We ran RPBE on r²SCAN+rVV10 geometries on a shorted capacitor of polar (Pca21) Hf0.5Zr0.5O2 (001) between Mo(110) electrodes (8 cation planes thick, ordered alloy, bcc Mo strained to fit the film, abrupt single-domain model, polarization counted from cubic fluorite, polarized from bottom to top, with one added O atom between cation planes 6 and 7 from the bottom, one per 79 Å², neutral cell) (remark: not checked against measurements; includes a change in the film far from the defect) and found that its formation energy of the added O, relative to O2 at 0 K, uncorrected is -1.15 eV.